Calculated properties

amorphous SiO2 with a methylated surface, used as a model of SiOCH, having 2.8 Si-CH3 and 1.4 OH per square nanometer, reaction O-H* + BuCN → O-(BuCN·H)* (BuCN = pentanenitrile), 1.45 nm² cell / ωB97M-V//r²SCAN+rVV10 with a CCSD(T) cluster correction (remark: r2SCAN+rVV10 missed its lab check on barriers; one patch of a glass that a learned potential made; the slab may have a lower form) / saddle-point energy relative to the isolated reactants 1.53 eV
amorphous InGaZnO4 with a low mass density of 5.24 g cm⁻³, O atom (neighbours Ga at 1.83 Å (which has 4 O), Ga at 1.83 Å (4 O), In at 2.28 Å (6 O)), defect-free, quenched sample 7 / LAK ΔSCF on r²SCAN geometries (remark: not checked against measurements; a learned potential made the glass) / O 1s BE shift vs. mean O BE of the defect-free film 0.09 eV